DFT results

Formula  Symmetry  Method  Result
Cs3RbZn2Sn2  Pm  DFT-r2SCAN  avg. Bader vol. (Cs) 44.2 Å^3; avg. Bader vol. (Rb) 34.5 Å^3; avg. Bader vol. (Zn) 32.2 Å^3; avg. Bader vol. (Sn) 56.2 Å^3
LiCo(SeO4)2  C2/m  r2SCAN+U  average volume per atom 12 Å³ per atom